When Co3 Mn2 Tl1 (Cmmm, no. 65) is calculated with PBEsol+DMFT, the maximum long-time d-shell magnetic moment in the paramagnetic phase is 3.587 Bohr magnetons and the highest instantaneous on-site magnetic moment of the d electrons is 3.738 Bohr magnetons.
We ran PBEsol on Al1 As4 Ga1 In1 V1 (Pm, no. 6) and found that its average volume per atom is 24 Å³/atom.
When H1 O1 Se1 Y1 (P21/m, no. 11) is calculated with r²SCAN+D3(BJ), the average ε_∞ is 4.995 and the direction-averaged n(0) is 2.235.
When Co2 Fe1 N1 Ni1 (P4/mmm, no. 123) is calculated with PBEsol+SOC, the magnetic moment is 1.2 μB per atom.
When As1 Ga1 Ta1 (P4/nmm, no. 129) is calculated with PBEsol, the E_f is -0.4 eV atom⁻¹.
When vacancy-ordered double perovskite Cs2RuBr6 is calculated with PBEsol, the minimum optical phonon frequency ω_min at the Γ point (imaginary modes negative) is 43.94 cm-1.
We ran LDA on As1 Cu1 Li2 (P63/mmc, no. 194) and found that its average volume per atom is 14 Å³/atom.
When Al1 As1 Ga4 P4 (Imm2, no. 44) is calculated with PET-OMat-S (machine-learned potential), the E_f is -0.4 eV atom⁻¹.
When CrMo3Ru2 (R-3m) (-2.4% biaxial strain in the (11-20) plane) is calculated with r²SCAN+SOC, the density of states within about 0.2 eV of the Fermi energy is 0.631 states/eV per atom, the strain energy per atom is 25.31 meV/atom and the average of the two in-plane principal stresses (tension taken as positive) is -11.71 GPa.
We ran PBEsol on HfTaWMo (Pmmm) and found that its minimum optical phonon frequency ω_min at the Γ point (imaginary modes negative) is 118.1 cm-1, its electron-phonon coupling parameter is 0.766 and its average distance an electron travels between collisions at 300 K is 4.734 nm.
We ran GW (G0W0@HSE06) on Br1 Cs2 I3 Sn1 (Immm, no. 71) and found that its theoretical smallest direct gap is 2.149 eV.
When Mn1 Pt1 Zr1 (P4/nmm, no. 129) is calculated with PET-OMat-S (machine-learned potential) (remark: not the ground state), the G_H is 44.18 GPa, the Young's modulus (Voigt–Reuss–Hill average) is 116.6 GPa, the elastic stiffness constant C11 is 140.8 GPa, the elastic stiffness constant C12 is 107.8 GPa, the elastic stiffness constant C13 is 77.60 GPa and the elastic stiffness constant C33 is 161.2 GPa.